ordered Zr0.75Ti0.25N in Imma, #74
functional: LAK
remark: doubtful: it includes the strain energy of another functional's geometry
energy relative to the P4/mmm order: 0.449 meV/atom

CrMn3Zn4 in P4/mmm, #123
functional: DFT-PBE
remark: not the ground state; doubtful
density of states within about 0.2 eV of the Fermi level: 0.478 states/eV per atom
spin polarisation near the Fermi level: -27.23 %